DFT results

Compound, Space group, Case, Functional, Remark, Result
fct CoPt(1 1 0), -, slab thickness = 7.5 Å, PBE, -, density of states within about 0.2 eV of the Fermi level 1.465 states/eV per atom; spin polarisation near the Fermi level -64.27 %; largest spin moment on one atom 2.016 μB
tetragonal Mn2PdNi(1 1 0), P4/mmm, slab thickness = 4.1 Å, vdW-DF-C09, -, density of states within about 0.2 eV of the Fermi level 0.584 states/eV per atom; spin polarisation near the Fermi level -23.17 %; largest spin moment on one atom 3.893 μB
Ti2O, -, "slab model of the (10-11) surface, ≈11 Å thick, Ti → Co substitution at the outermost Ti sites", PBE, -, density of states within about 0.2 eV of the Fermi level 0.600 states/eV per atom
orthorhombic TiSi(0 1 0), Cmmm, slab thickness = 12.6 Å, PBE, -, density of states within about 0.2 eV of the Fermi level 0.688 states/eV per atom
tetragonal SrSnP(1 1 0), P4/nmm, slab thickness = 9.2 Å, LDA, -, density of states within about 0.2 eV of the Fermi level 0.259 states/eV per atom
ZrTe2, P-3m1, "sheet, 4 layers", LDA, -, density of states within about 0.2 eV of the Fermi level 0.345 states/eV per atom
orthorhombic ordered W0.6Mo0.4, Fmmm, -, r2SCAN, -, density of states within about 0.2 eV of the Fermi level 0.482 states/eV per atom
monoclinic ordered TiSi0.5Ge0.5(0 1 0), C2/m, slab thickness = 5.5 Å, PBE, -, density of states within about 0.2 eV of the Fermi level 0.995 states/eV per atom
CdI2-type CoO2, -, -, LDA (VWN), "doubtful: the pseudopotential, basis or grid may have caused an error", density of states within about 0.2 eV of the Fermi level 0.873 states/eV per atom; spin polarisation near the Fermi level -50.85 %; largest spin moment on one atom 0.602 μB
cubic Cr3Si(1 1 0), Fm-3m, slab thickness = 8.0 Å, vdW-DF-cx, doubtful, density of states within about 0.2 eV of the Fermi level 1.087 states/eV per atom; spin polarisation near the Fermi level -6.30 %; largest spin moment on one atom 1.614 μB
rhombohedral PtTe, R-3m, "two-dimensional structure, 3L", LDA, -, density of states within about 0.2 eV of the Fermi level 0.487 states/eV per atom
MgCuAl2, -, "slab model of the (001) surface, ~11 Å thick", LDA, doubtful, density of states within about 0.2 eV of the Fermi level 0.463 states/eV per atom
rhombohedral Ti2CN(10-10), R-3m, slab thickness = 4.4 Å, PBEsol, -, density of states within about 0.2 eV of the Fermi level 0.756 states/eV per atom
monoclinic CoPd(0 0 1), C2/m, slab thickness = 4.4 Å, BLYP, -, density of states within about 0.2 eV of the Fermi level 1.260 states/eV per atom; spin polarisation near the Fermi level -77.85 %; largest spin moment on one atom 1.955 μB
tetragonal MnNiAl2, P4/mmm, -, PBE, -, density of states within about 0.2 eV of the Fermi level 0.420 states/eV per atom; mean Fermi velocity 4.735 10⁵ m/s; spin polarisation near the Fermi level -29.06 %; largest spin moment on one atom 1.956 μB
PtIn2, Fm-3m, -, WC, -, density of states within about 0.2 eV of the Fermi level 0.395 states/eV per atom; mean Fermi velocity 10.99 10⁵ m/s
TiVO4, Cmmm, "(010) surface, 6.6 Å film", PBEsol, -, density of states within about 0.2 eV of the Fermi level 0.252 states/eV per atom; spin polarisation near the Fermi level 99.55 %; largest spin moment on one atom 0.974 μB
hcp Sc, P63/mmc, -, PBE, -, density of states within about 0.2 eV of the Fermi level 2.019 states/eV per atom
tetragonal AuGaAl(1 1 0), P4mm, slab thickness = 10.8 Å, PBEsol, -, density of states within about 0.2 eV of the Fermi level 0.311 states/eV per atom
orthorhombic Ta2W3, Fmmm, -, PBE, -, density of states within about 0.2 eV of the Fermi level 0.563 states/eV per atom
trigonal PtPdNi2Si2(11-20), P3m1, slab thickness = 3.9 Å, r2SCAN, -, density of states within about 0.2 eV of the Fermi level 0.656 states/eV per atom
orthorhombic WGeSi(0 0 1), Cmcm, slab thickness = 9.2 Å, PBE, -, density of states within about 0.2 eV of the Fermi level 0.615 states/eV per atom
trigonal Nb2N3(10-10), P-3m1, slab thickness = 7.8 Å, LDA, -, density of states within about 0.2 eV of the Fermi level 0.255 states/eV per atom
orthorhombic TaVS5, Pmm2, -, optB88-vdW, -, density of states within about 0.2 eV of the Fermi level 0.295 states/eV per atom